At the PBEsol+SOC level, La2FeCoO6 [R-3] shows a max. atomic spin moment ms of 3.557 Bohr magnetons and a largest single-atom μ_orb (magnitude) of 0.052 Bohr magnetons. At the vdW-DF-cx level, C6H6Cl6FeO9Ru2 [P-1] (pressure: 1.5 GPa) shows a max. atomic spin moment ms of 3.511 Bohr magnetons. According to HSE06 hybrid DFT, MnMoAs2 [Pmn2_1] (spin spiral, turn angle 90°) has a max. atomic spin moment ms of 3.664 Bohr magnetons. At the PBEsol+SOC level, Na3CrH6 [C2/m] ((001) in-plane biaxial strain of -1.5%) shows a max. atomic spin moment ms of 2.835 Bohr magnetons and a largest single-atom μ_orb (magnitude) of 0.015 Bohr magnetons. According to r2SCAN+rVV10, CaLa2MnO6 [R-3] has a max. atomic spin moment ms of 2.626 Bohr magnetons and an orbital magnetic moment of the most magnetic element of -0.019 Bohr magnetons. In the lab, DyHO2 (P21/m) shows an ordered moment of 9.4 μB (monoclinic, for Dy, 4.2 K). At the OFR2 level, DyHO2 [P2_1/m] shows a max. atomic spin moment ms of 4.808 Bohr magnetons. At the HSE06 hybrid DFT level, CrAs2S4 [P-1] shows a max. atomic spin moment ms of 3.378 Bohr magnetons. According to HSE06 hybrid DFT, CuFeCoSnGe [Pmma] (parallel magnetic moments) has a max. atomic spin moment ms of 2.740 Bohr magnetons. According to DFT-LDA, LiMnAu2 [Fm-3m] (parallel magnetic moments) has a max. atomic spin moment ms of 3.750 Bohr magnetons. At the AM05 level, Mn2RhSe4 [C2/m] (spin spiral, turn angle 120°) shows a max. atomic spin moment ms of 3.298 Bohr magnetons and an energy relative to the ferromagnetically initialized state of -10.98 meV per Mn atom. At the rSCAN level, CaMnF6 [R-3] shows a max. atomic spin moment ms of 2.506 Bohr magnetons. According to optPBE-vdW, CoFeBi2O8 [Cmmm] (remark: doubtful: the result may owe much to the strain of another method's geometry) has a max. atomic spin moment ms of 1.806 Bohr magnetons. According to r2SCAN meta-GGA, ZnRhF6 [P3] has a max. atomic spin moment ms of 0.901 Bohr magnetons and a relative energy vs. R-3 ordering of 54.80 meV atom⁻¹. At the r2SCAN meta-GGA level, CaNiO2 [Pmmn] (pressure: 2 GPa) shows a max. atomic spin moment ms of 1.656 Bohr magnetons. According to HSE06 hybrid DFT, MnAlCl6 [C2/m] has a max. atomic spin moment ms of 3.891 Bohr magnetons. Experiment gives MnS (wurtzite, P63mc) an ordered moment of 5 μB (for Mn). According to rev-vdW-DF2, gamma-MnS [P63mc] (spins 90° spiral) has a max. atomic spin moment ms of 4.211 Bohr magnetons and an energy relative to the ferromagnetically initialized state of -116.3 meV per Mn atom.